Computed values

| crystal | space group | functional | calculated band-gap energy [eV] |
|---|---|---|---|
| orthorhombic SrMg2InSn | No. 42 | HSE | 0.00 |